- amorphous AlN, reaction Al-N + NH3 → Al-NH2 + H-N of one molecule with one Al-N bond, at one 2.06 Å bond picked for a low transition state, with the attacked Al bonded to 5 N, and the leaving N to 4 Al at angles of 99°, 116° and 137° to the bond: r2SCAN+rVV10 (remark: not checked against measurements; a learned potential made the glass; other bonds change too; the search is unsure in glasses with a metal) encounter complex energy relative to the infinitely separated molecule and glass 0.58 eV
- W (110), bare, reaction Hf(NEtMe)4 → C12H31HfN4* + H* (by C-H scission; Hf(NEtMe)4 = tetrakis(ethylmethylamido)hafnium) at a full inhibitor layer of butanal (bound by butanal → C4H7O* + ½ H2; 4.0 per nm²), less one molecule per cell,, 1.48 nm² supercell, gas pressure 10 Pa: transition-state theory on rev-vdW-DF2//r2SCAN+rVV10 (remark: not checked against measurements; with estimated vibrations) Arrhenius activation energy of the reaction from the adsorbed state at 250 °C 0.62 eV, lg(k/s⁻¹) for the reaction starting from the adsorbed state, 250 °C 3.4, lg of the reactive collision probability at the surface at 250 °C -9.2
- cleavage of the Ge–Ge bond in Ge(GeH3)3-GeH3 (Ge cluster model) by F⁻ in aqueous solution, microsolvated by 3 additional H2O, c(etchant) = 1 mol/L, direct path without an adduct: ωB97M-V/SMD//B3LYP-D4 (remark: this method missed its lab check; in ωB97M-V/SMD it lies below a neighboring minimum, so is no barrier from that side) free energy of TS1 (forming Ge-F, breaking Ge-Ge) relative to isolated reactants at 25 °C 143.9 kJ mol⁻¹
- Sc-substituted wurtzite AlN (16.7% cation-site substitution), fully relaxed, single Al40Sc8N48 SQS, single domain: DFT-r2SCAN elastic modulus C11 352 GPa, elastic modulus C12 144 GPa, elastic modulus C13 122 GPa, elastic modulus C33 287 GPa, elastic modulus C44 111 GPa